First-principles data

Calculations on antifluorite Li2Te (Fm-3m) with GW (G₀W₀@PBE) yield a calculated smallest direct gap of 4.535 eV.
With PBE, we obtain for TiBr2 (Fm-3m) a calculated band gap of 0.88 eV.